Simulation summary

rhombohedral CaPtF₆ (calcium hexafluoroplatinate) (No. 148), Ga on the Pt site, 1 in 4
functional: r2SCAN meta-GGA
lattice parameter a: 5.211 angstrom
cell parameter along the c axis: 14.74 angstrom
mean distance between the dopant and its 6 nearest neighbours: 1.902 angstrom
change in average atomic volume: -1.297 %

trigonal YInSn (No. 156)
functional: HSE06 hybrid DFT
DOS near EF (about ±0.2 eV): 0.114 states/eV per atom

orthorhombic MgZnHg₂Te₄ (No. 42)
functional: DFT (PBEsol)
volume: 32.5 A^3/atom

W2Mo2Co (Cm), (010) surface, 9.4 Å film
functional: r2SCAN meta-GGA
surface formation energy: 3.27 J/m2

tetragonal V₇Ir (No. 139), Mn on the vanadium site (site 2 of 3), 1 in 28
functional: r2SCAN meta-GGA
substitution energy E_sub: -0.05 eV

trigonal CsNO₂ (cesium nitrite) (No. 152), Ra on the Cs site, 1 in 9
functional: HSE06 hybrid DFT
remark: doubtful: it includes the strain energy of another functional's geometry
substitution energy E_sub: -0.08 eV

monoclinic Cu₂CdSiTe₃S (No. 7)
functional: r2SCAN meta-GGA
heat of formation: -0.31 eV per atom

tetragonal Co₅Se₈ (No. 119), neutral Co monovacancy (6-fold site), 26-atom cell
functional: HSE06 hybrid DFT
DOS near EF (about ±0.4 eV): 0.272 states/eV per atom

MgCu2Se2 (R-3m), (11-20) surface, 11.7 Å film
functional: rev-vdW-DF2
remark: doubtful: it includes the strain energy of another functional's geometry
surface formation energy: 0.60 J/m2

monoclinic Hf₂GeSiO₈ (No. 5), La on the Hf site (site 1 of 2), 1 in 4
functional: DFT-LDA
total spin moment per cell: 0.976 Bohr magnetons
max. atomic spin moment ms: 0.121 Bohr magnetons

VPdNi4 (F-43m)
functional: DFT-LDA
DOS near EF (about ±0.4 eV): 1.014 states/eV per atom

Cd8S4SeTe3 (Cm)
functional: PET-MAD-S 1.6 (machine-learned potential)
Voigt–Reuss–Hill shear modulus: 14.35 GPa
Hill-averaged Young's modulus: 39.15 GPa
ν_VRH: 0.364

rhombohedral V₂CAs₂ (No. 166)
functional: r2SCAN+D3(BJ)
heat of formation: -0.44 eV per atom

Y2Co2Ga (P4/mbm), neutral Ga vacancy, 30-atom cell, from the pure elements
functional: BEEF-vdW
remark: doubtful: it includes the strain energy of another functional's geometry
formation energy E_f: 2.24 eV

monoclinic InGaSe₃ (No. 9), (010) face, 6.0 Å film
functional: DFT (PBEsol)
calculated band gap: 1.36 eV

trigonal LaPt₂PdSi₂ (No. 164)
functional: SG4
DOS near EF (about ±0.2 eV): 0.455 states/eV per atom

Sn3Ge5 (P-43m)
functional: r2SCAN meta-GGA
heat of formation: 0.04 eV per atom

monoclinic Pd₅AuAl₆ (No. 10), (001) face, 6.5 Å film
functional: r2SCAN meta-GGA
work function Φ: 4.73 eV

monoclinic Zr₇TaC₄N₄ (No. 6), Mo on the Zr site (site 3 of 7), 1 in 21
functional: HSEsol
DOS near EF (about ±0.4 eV): 0.231 states/eV per atom

tetragonal CsLiI₂ (No. 129), (100) face, 11.0 Å film
functional: HSE06 hybrid DFT
calculated band gap: 4.83 eV

cubic WCrMn₄ (No. 216), neutral Mn-on-W antisite, 24-atom cell
functional: r2SCAN meta-GGA
remark: doubtful
DOS near EF (about ±0.4 eV): 1.091 states/eV per atom
spin polarization around the Fermi energy: 13.11 %
total spin moment per cell: 2.788 Bohr magnetons
max. atomic spin moment ms: 3.533 Bohr magnetons

rhombohedral Cd₂Zn₂S₃Te (No. 160)
functional: r2SCAN+SOC
remark: doubtful: it includes the strain energy of another functional's geometry
heat of formation: -0.73 eV per atom

tetragonal Sr₈Sb₅Te (No. 82), Bi on the Sb site (site 1 of 2), 1 in 10
functional: HSE06 hybrid DFT
substitution energy E_sub: 0.29 eV

hexagonal Mg₂RuIn (No. 194), Sn on the In site, 1 in 8
functional: r2SCAN+rVV10
DOS near EF (about ±0.4 eV): 0.520 states/eV per atom